We ran HSE06 on oxygen vacancy (V_O) close to the interface between amorphous La2O3 and amorphous HfO2 (within a-La2O3, 2.3 Å beyond interface 1, first shell of 4 La) (remark: one site in one model; this method missed its lab check) and found that its isotropic hyperfine coupling constant A_iso of the 139La nucleus with the most spin density, charge state -1 is 71.6 MHz.